triclinic AlN5PSc2Y3 (No. 1), close pair; HSE06 (remark: doubtful: it includes the strain energy of another functional's geometry); pair interaction energy (negative = attractive): -0.645 eV
triclinic Cd5RuTe6 (No. 1), close pair; HSE06 (remark: doubtful: it includes the strain energy of another functional's geometry); pair interaction energy (negative = attractive): -0.723 eV
monoclinic Na8SbSe7 (No. 8), far pair; MACE-MPA-0 (machine-learned potential); pair interaction energy (negative = attractive): -0.063 eV
orthorhombic Al6HfZr5 (No. 44), close pair; HISS (remark: doubtful: it includes the strain energy of another functional's geometry); pair interaction energy (negative = attractive): 0.004 eV